Calculations on the gas-phase dissociation Rh(iPr-amd)⁺ → Rh + iPr-amd⁺ (rearranged) (iPr-amd: N,N'-diisopropylacetamidinato) with ωB97M-V//ωB97X-D3(BJ) (remark: not checked against measurements; a ground state's spin is unsure; an atom's spin-orbit lowering may be too small) yield an energy change on dissociation at 0 K of 2.53 eV.

Calculations on the reaction TiCpCl3* + SiI3* → TiCpCl2* + SiClI3* on Si-terminated C54-TiSi2(111) with RPBE//rev-vdW-DF2 (remark: DFT didn't follow the whole path; further bonds break past the saddle) yield an ETS − EIS, with the reactants adsorbed separately as the initial state of 1.62 eV.

Calculations on a C substitutional on Al next to a C substitutional on O in alpha-aluminum(III) oxide (charge +3, C1 symmetry, local vibrational mode: the 2nd highest of 4, mainly a stretch of O-C) with RPBE at r2SCAN's lattice (remark: its lab check passed, but had no case like this; the structure may be metastable in r2SCAN) yield a harm. freq. of 1091 cm^-1.

Calculations on the bond scission of adsorbed CHCHCHC that gives CCHCHC* and H* on ruthenium (0001) with harmonic transition-state theory on r2SCAN+rVV10//rev-vdW-DF2 (remark: the same calculation in rev-vdW-DF2 missed its lab check on barriers) yield a log₁₀ of the forward rate constant kf (s⁻¹) at 200 °C of 10.8, a log₁₀ of the forward rate constant kf (s⁻¹) at 300 °C of 11.2, a log₁₀ of the forward rate constant kf (s⁻¹) at 400 °C of 11.5 and a common logarithm of the rate constant of the back reaction in s⁻¹ per site, at 300 °C and unit coverages of 8.0.

Calculations on an F atom (in ClF2; bonded to Cl; F-Cl 1.64 Å) of reacted ClF3 (split into ClF2HO (with OH from the slab, with no bond to the surface) and F (on Si)) on hydroxylated α-cristobalite SiO2(101) (single silanols, 4.9 OH/nm²) (coverage 0.61 per nm²) with r2SCAN on r2SCAN+rVV10 geometries (remark: other products may be lower; less sure, as electrons probably drifted into a level that the hole pulls down) yield a Bader charge of F with the core hole (hole charge included) of 0.13 e and an increase in the adsorbate's Bader electron population with the core hole (an overestimate of the charge transfer) of 0.33.

With DFT (r2SCAN), we obtain for an O atom (neighbours Ga at 1.82 Å (which has 4 O), In at 2.13 Å (5 O), In at 2.34 Å (6 O); 3.25 Å from the defect) at an O vacancy holding two H (charge 0; as two H on metals; the missing O was bonded to 2 In and 1 Ga; nearest metals Ga at 1.9 Å, In at 2.1 Å, In at 2.2 Å, Ga at 3.6 Å and In at 3.7 Å) in amorphous In-Ga oxide (In:Ga = 1:1) (remark: not checked against measurements; a learned potential made the glass; with the core hole its sign may differ) an initial-state O 1s core-level binding energy shift relative to the O average in the defect-free film of -0.20 eV and an initial-state ΔBE(O 1s) vs. the same atom without the defect of 0.43 eV.

Calculations on a free-standing (001) slab of polar orthorhombic (Pca21) ZrO2 with 6 cation layers (polar axis c, with 2 × (F⁻ added on the positive face and O replaced by F on the negative face) per 27 Å² cell, faces named by its polarization as cut) with PBEsol on r2SCAN+rVV10 geometries (remark: not checked against measurements; the film left that phase as it relaxed, and what it became depends on the search) yield an area-normalized excess energy ΔE/2A (average of both faces, relative to the crystal and free HF and H2O at 0 K) of -0.205 J/m², a relative energy ΔE with the bulk m-phase (P21/c) and isolated HF and H2O at 0 K as reference states of -4.7 meV per cation and a vacuum-level shift on going from the negatively to the positively polarised face of 0.00 eV.

With DFT (r2SCAN), we obtain for a La-site vacancy in hexagonal lanthanum sesquioxide (net spin 1 μB at charge 0 and 0 μB at charge -1, in a metastable form at charge -1) (remark: the same atoms are lower as another defect; from an extrapolated curve; such values missed their lab check) an energy released on relaxing charge state 0 from the equilibrium geometry of charge state -1 to its own of 0.86 eV and a Huang–Rhys factor on the q = 0 potential energy surface, starting from the q = -1 structure of 30.